compound, symmetry, theory, remark, net magnetic moment μ [Bohr magnetons per atom]
InSbSe₃, Pnma, HSE06+D3, -, 0.00
YHg₂, P6/mmm, DFT (r2SCAN), -, 0.08
InGa₃S₅, P2₁, r²SCAN+rVV10, -, 0.00
BaZnS₂, Pnma, r²SCAN+rVV10, -, 0.00
Rb₁₂Na₅MoBi₆, P6̄2m, r²SCAN+rVV10, the magnetic order is undecided, 0.21
pseudocubic Si3P4, P-43m, DFT (r2SCAN), -, 0.00
GeO₂, Cm, DFT (r2SCAN), -, 0.00
ordered Ga₀.₇₅Al₀.₂₅N, P2₁/m, HSEsol, -, 0.00
Hg₄TeSe₂S, I4̄2m, r²SCAN+rVV10, -, 0.00
UHf₃C₄, Pm3̄m, DFT (r2SCAN), -, 0.14
Ca₅SnTe₆, P3̄m1, HSE06+D3, -, 0.00
Na₂BiSbO₆, P2₁/c, DFT (r2SCAN), -, 0.00
AuAlF₈, C2/m, r²SCAN+rVV10, -, 0.00
Rb₄Ag₁₃, R3̄m, r²SCAN+rVV10, -, 0.00
rock-salt BaO, Fm3̄m, hybrid DFT (HSE06), -, 0.00
NaNbN₂, R3̄m, hybrid DFT (HSE06), -, 0.00